First-principles data

Sn₃Ge₃Si₂ (Pmm2, no. 25), Mn_Si defect (next to 2 Ge and 2 Sn), sublattice concentration 1/8 by r2SCAN meta-GGA (remark: doubtful: the moment doesn't fit the electron count, so bands are partly filled on this k-mesh) -> net spin moment of the cell 3.667 μB, largest spin moment on one atom 3.933 μB
CdGa4Bi4S (R3m), (010) surface, 4.4 Å film by r²SCAN+D4 -> ionization energy 4.69 eV
Cs₂RbScF₆ (Fm3̄m, no. 225), (110) surface plane, thickness t = 13.2 Å by HISS+SOC -> calculated band gap 8.15 eV
Ca₂PdAu, (010)-oriented film, thickness: approx. 9 Å, indexing: ordered cell, substitution: Zn for outermost Au by HSE06 hybrid DFT -> density of states within about 0.2 eV of the Fermi level 0.394 states/eV per atom
Ba₇Sb₄O (C2/m, no. 12), V_Ba (q = 0) defect (site 4 of 4), 36-atom supercell by r2SCAN meta-GGA -> mean outward shift of the defect site's first shell of neighbours 0.395 Å, largest shift of a host atom 0.733 Å
SrIn₂SnO₆ (R3̄, no. 148), (112̄0) surface plane, thickness t = 5.5 Å by GGA-PBEsol -> surface energy 0.94 J/m2
NbRhPtPd (I-4m2) by r2SCAN meta-GGA -> density of states within about 0.4 eV of the Fermi level 0.637 states/eV per atom
sodalite-type Mg₄P₆N₁₂S, Sb_Mg defect, sublattice concentration 1/8 by r2SCAN meta-GGA -> lattice constant a 8.328 Å, mean distance from the doped site to its 3 nearest neighbours 2.416 Å, change in volume per atom 1.558 %
KGdPdO₃ (C2/m, no. 12), (100) surface plane, thickness t = 6.3 Å by GGA-PBEsol -> ionization energy 3.22 eV
Zr₂Ti₂N₃ (C2/m, no. 12), (001) surface plane, thickness t = 15.3 Å by MACE-MPA-0 (machine-learned potential) -> surface energy 1.82 J/m2
MgIrO₄ (Pnc2, no. 30), P_O defect (next to 2 Ir and 1 Mg), sublattice concentration 1/16 by r²SCAN+rVV10 (remark: doubtful: it includes the strain energy of another functional's geometry) -> substitution energy 1.48 eV
Y₈C₃NS₄ (R3̄m, no. 166) by HSE06 hybrid DFT -> density of states within about 0.4 eV of the Fermi level 0.127 states/eV per atom
NbWIrO₉ (P3, no. 143), Wᵢ (q = 0) defect, 36-atom supercell by r2SCAN meta-GGA -> density of states within about 0.4 eV of the Fermi level 0.384 states/eV per atom
Hf2IrSi2 (C2/m), Al substituting for Si, 1 in 12 by SOGGA (remark: doubtful: it includes the strain energy of another functional's geometry) -> substitution energy 1.05 eV
InAlS₂ (Pnma, no. 62), V_S (q = 0) defect (3-fold site), 32-atom cell, chemical potentials of the pure elements by r²SCAN+rVV10 -> formation energy 4.15 eV
Zr2WTiTe8 (P-1) by OFR2 -> density of states within about 0.4 eV of the Fermi level 0.548 states/eV per atom